Simulation summary

| compound | symmetry | method | C* (CIE L*C*h) | L* colour parameter | CIE a* | b* component in CIE L*a*b* color space | minimum plasma energy over polarizations [eV] | second-highest principal plasma energy divided by the highest |
|---|---|---|---|---|---|---|---|---|
| Ta₂WFe intermetallic | Fm3̄m, no. 225 | DFT-r2SCAN | 5 | 84 | -2 | 5 | 3.88 | 0.99 |
| As₄Ba₂Fe₂OTi₂ | I4/mmm, no. 139 | DFT-r2SCAN | 4 | 69 | 0.00 | 4 | 0.76 | 0.95 |
| WMn₂ intermetallic | P6₃/mmc, no. 194 | DFT-r2SCAN | 1 | 80 | 0.00 | 0.0 | 1.32 | 0.97 |
| Be12SiB6 | Cm | DFT-r2SCAN | 54 | 56 | 52 | 15 | 4.62 | 0.88 |
| C14 Mn₂Ti | - | DFT-r2SCAN | 3 | 79 | 2 | 2 | 1.15 | 0.71 |